Calculated properties

vdW-DF gives the SrPd2Al(100) surface in Pmmn (d_slab = 8.6 Å) a calculated band gap of 0.0 eV.

HSEsol predicts that a (110) film of CuAl5 (about 9 Å thick ({111} on the underlying cubic axes), with In for the outermost Al) (remark: doubtful) has a density of states within about 0.2 eV of the Fermi level of 0.309 states/eV per atom.

vdW-DF3-opt1 gives the BaBePH(11-20) surface in P3m1 (d_slab = 17.9 Å) an electron affinity of 2.5 eV.

r²SCAN gives HfTa3Si2 in Fmm2 a density of states within about 0.4 eV of the Fermi level of 0.525 states/eV per atom.

HSE06 gives YCuF6 in R-3 a calculated widest gap near the Fermi level of 5.515 eV, a calculated gap between filled and empty levels of 4.002 eV and a largest spin moment on one atom of 1.260 μB.

r²SCAN gives neutral Ga(Sn) in Ti6GaSn2 in P31m (27-atom host supercell) a density of states within about 0.4 eV of the Fermi level of 0.912 states/eV per atom.

LDA gives Al(Si) (site 5 of 5) in ordered Sn1.5Si2.5GeC3 in P1 (site fraction 1/10) a density of states within about 0.4 eV of the Fermi level of 0.048 states/eV per atom.

LDA gives the NbMnCoGa(110) surface in F-43m (d_slab = 8.3 Å) a net magnetic moment of 0.4 μB/atom.

LDA gives the Sc3BiTe2(110) surface in I4/mmm (d_slab = 5.8 Å) a work function of 4.0 eV.

rev-vdW-DF2 gives HfZrCl8 in P2 (remark: doubtful) a mean electron effective mass of 5.20 m_e.

PET-OMat-S (machine-learned potential) gives V substituting for Ta in TaCoSi in F-43m (1 in 8) a substitution energy of 0.3 eV.

r²SCAN gives neutral Ni(Mo) in double perovskite Ba2MoNiO6 (40 atoms per supercell, pure elements as reference) (remark: not the ground state) a formation energy of 8.8 eV.

MS0 predicts that Pb substituting for Al (site 2 of 2) in InAl4Te7 in Pmn21 (1 in 16) has a calculated widest gap near the Fermi level of 0.562 eV and a calculated gap between filled and empty levels of 0.000 eV.

r2SCAN+rVV10 gives the (010) face of cobalt(II) pyrovanadate (Co2V2O7) in C2/m (d_slab = 8.5 Å) (remark: doubtful: it includes the strain energy of another functional's geometry) a surface energy of 0.7 J/m2.

GGA-PBEsol gives S(O) (site 8 of 9) in Ba2Ru7O18 in P-1 (site fraction 1/18) a density of states within about 0.4 eV of the Fermi level of 0.654 states/eV per atom, a spin polarisation near the Fermi level of -0.41 %, a net spin moment of the cell of 0.213 μB and a largest spin moment on one atom of 0.201 μB.

SCAN predicts that ordered Hf0.5Ti0.5Zr2Ga2 in P4/m has a calculated band gap of 0.0 eV.